Calculated properties

1. Ca₄TeS₃ (Pm3̄m): derived from diffusion Monte Carlo on cohesion (with LDA's fixed nodes) and from the RPA on formation and cohesion (on r²SCAN's orbitals) shortfall of the RPA's cohesive energy 0.21 eV per atom
2. NiCo₂Nb (R3̄m): DFT (r2SCAN) volume 11.9 Å³ per atom
3. V₂GdO₄ (I4₁/amd): hybrid DFT (HSE06) (remark: the magnetic order is undecided) net moment 1.00 μB per atom
4. Sc₂AsO₂ (I4/mmm): DFT (r2SCAN) bulk modulus 98 GPa
5. TiScN₂ (R3̄m): DFT (r2SCAN) bulk modulus 254 GPa
6. ZrTl₂Se₃ (P2₁/m): DFT (r2SCAN) density 7.07 g/cm³, energy above competing phases -16 meV/atom, cohesive energy 3.97 eV/atom
7. Sc2Cr2O7 (C2/m): r²SCAN+U energy of formation -2.86 eV per atom
8. InGaAlSb3 (Imm2): r²SCAN+rVV10 volume 30.7 Å³ per atom
9. stannite SnCdCu₂S₄ (I4̄2m), temperature: 300, doping: 20: a constant relaxation time in r²SCAN with spin-orbit coupling Seebeck coefficient with 10²⁰ electrons per cm³ at 300 K from the bands alone -27 μV/K, Seebeck coefficient with 10²⁰ holes per cm³ at 300 K from the bands alone 213 μV/K
10. GaNi₅As (P4/mmm): DFT (r2SCAN) bulk modulus 190 GPa
11. Co₂As (Amm2): PBEsol+DMFT at 600 K with a fixed double counting, paramagnetic paramagnet's gap by DMFT 0.0 eV, mass enhancement by DMFT 1.86, electronic heat capacity coefficient γ by DMFT, per formula unit 20.6 mJ/(mol K²), largest instantaneous local moment along one axis by DMFT 1.53 μB, paramagnet's largest lasting local moment along one axis by DMFT 0.68 μB
12. orthorhombic SiSe₂: rev-vdW-DF2 density 3.71 g/cm³, energy above competing phases 18 meV/atom [observed: density = 3.65 g/cm³]